First-principles data

According to DFT (r2SCAN), a Ga atom (bonded to 4 O; 3.41 Å from the defect) at an O vacancy holding two H (charge +2; as one H on metal and a hydroxyl; the missing O was bonded to 2 Ga and 1 Zn; nearest metals Zn at 1.7 Å, Ga at 1.8 Å, Ga at 3.1 Å, Ga at 3.3 Å and Ga at 3.3 Å) in amorphous oxide of Ga and Zn in the atomic ratio 2:1 (remark: not checked against measurements; a learned potential made the glass; includes a lasting rearrangement of the glass; without the cell's charged background, about 0.2 eV higher per unit of positive charge; with the core hole its sign may differ) has an initial-state Ga 1s binding-energy shift (relative to its element's mean in the defect-free film) of 0.31 eV and an initial-state Ga 1s binding-energy shift (relative to the same atom without the defect) of -0.09 eV.